Simulation summary

Within rMS-RPBEl, Ba2Ag2SnAs (P-6m2, #187) is found to have a DOS within ~0.2 eV of EF of 0.552 states/eV per atom.
2H-TaS2 (P63/mmc) (-3% biaxial strain in the (0001) plane) was studied in HSEsol, where its DOS within ~0.2 eV of EF equals 0.583 states/eV per atom.
Within DFT-LDA, RhAg2Zn4 (I4/mmm, #139) is found to have a DOS within ~0.2 eV of EF of 0.327 states/eV per atom.
Within DFT (r2SCAN), GaGeAs (R-3m, #166) (using the GaGeSb cell parameters) is found to have a DOS within ~0.2 eV of EF of 0.037 states/eV per atom.
Within vdW-DF-cx, Zr2GeAsTe2 (P-4m2, #115) is found to have a DOS within ~0.2 eV of EF of 0.315 states/eV per atom.
Within DFT (r2SCAN), W2PtIr (Amm2, #38) is found to have a DOS within ~0.2 eV of EF of 0.688 states/eV per atom.
Within AM05, Ca3AlO (Pm-3m) is found to have a DOS within ~0.2 eV of EF of 0.704 states/eV per atom.
HfTiAu2 (P4mm, #99) ((001)-plane biaxial strain: -2.25%, cell clamped out of plane) was studied in HSE12, where its DOS within ~0.2 eV of EF equals 0.337 states/eV per atom, its avg. Fermi velocity vF equals 6.339 10⁵ m/s, its strain energy per atom equals 21.35 meV per atom and its average in-plane stress (tensile positive) equals -8.927 GPa.
Ti4CN3 (P2/m) was studied in DFT (PBEsol), where its DOS within ~0.2 eV of EF equals 0.345 states/eV per atom, its G_VRH equals 160.9 GPa, its isotropic Young's modulus in the Voigt–Reuss–Hill (VRH) scheme equals 406.1 GPa, its VRH Poisson's ratio equals 0.262, its aggregate compressional wave velocity VP equals 9.625 km s⁻¹ and its transverse sound velocity vt of the polycrystalline aggregate equals 5.467 km s⁻¹.
RuPt (P4/mmm, #123) (strained +3.6% in shear between [100] and [001]) was studied in hybrid DFT (HSE06), where its DOS within ~0.2 eV of EF equals 1.076 states/eV per atom, its avg. Fermi velocity vF equals 5.574 10⁵ m/s, its strain energy per atom equals 11.85 meV per atom and its stress in shear equals 7.488 GPa.
ZrTi3Si4 (Cm, #8) was studied in r²SCAN+D3(BJ), where its DOS within ~0.2 eV of EF equals 0.353 states/eV per atom.
La2CuGaAl6 (P4mm, #99) was studied in LAK (remark: doubtful), where its DOS within ~0.2 eV of EF equals 0.351 states/eV per atom.
Within r²SCAN+D3(BJ)-ATM, CaCuF6 (R-3) (remark: doubtful: the average over energy may be far from the value at the Fermi level itself, and can even change the other way) is found to have a DOS within ~0.2 eV of EF of 0.638 states/eV per atom.
CaMg2PdPt (Cmcm, #63) was studied in DFT (PBEsol) (remark: doubtful), where its DOS within ~0.2 eV of EF equals 0.318 states/eV per atom.
Mg3ZnN (Pm-3m, #221) was studied in HSE03, where its DOS within ~0.2 eV of EF equals 0.279 states/eV per atom.
Within DFT (r2SCAN), V8Ir (I4/mmm) is found to have a DOS within ~0.2 eV of EF of 1.073 states/eV per atom.
Sr2Li2SiGe (P4mm, #99) was studied in DFT-LDA, where its DOS within ~0.2 eV of EF equals 0.596 states/eV per atom.
Within DFT (r2SCAN), YZr3N4 (Pm-3m, #221) is found to have a DOS within ~0.2 eV of EF of 0.282 states/eV per atom, a G_VRH of 162.9 GPa, an isotropic Young's modulus in the Voigt–Reuss–Hill (VRH) scheme of 398.1 GPa, an elastic stiffness coefficient c11 of 499.1 GPa, an elastic stiffness coefficient c12 of 108.2 GPa and an elastic stiffness coefficient c44 of 144.3 GPa.
Within DFT (PBEsol), AgCoP (F-43m, #216) (using the RhCoP cell parameters) is found to have a DOS within ~0.2 eV of EF of 0.823 states/eV per atom, an avg. Fermi velocity vF of 4.362 10⁵ m/s and a maximum spin magnetic moment on a single atom of 0.000 μB.
Within hybrid DFT (HSE06), LaTiNi2Ge2 (P-3m1, #164) is found to have a DOS within ~0.2 eV of EF of 0.412 states/eV per atom.
Within HSEsol, TiNbRu3Ga (Amm2) (+3% uniaxial strain along [001]) is found to have a DOS within ~0.2 eV of EF of 0.109 states/eV per atom, a strain energy per atom of 12.90 meV per atom and a uniaxial tensile stress (negative in compression) of 9.629 GPa.
Within DFT (r2SCAN), Zr4CN (Cmmm, #65) ((010)-plane biaxial strain: +2%) is found to have a DOS within ~0.2 eV of EF of 0.540 states/eV per atom, a strain energy per atom of 14.47 meV per atom and an average in-plane stress (tensile positive) of 6.754 GPa.
TaV3CN (Imm2, #44) (using the TaMo3CN cell parameters) was studied in r²SCAN+SOC, where its DOS within ~0.2 eV of EF equals 0.918 states/eV per atom.
Within hybrid DFT (HSE06), Mg4Pt3AuGa2 (C2) (+3% biaxial strain in the (001) plane) is found to have a DOS within ~0.2 eV of EF of 0.256 states/eV per atom, a strain energy per atom of 15.88 meV per atom and an average in-plane stress (tensile positive) of 4.691 GPa.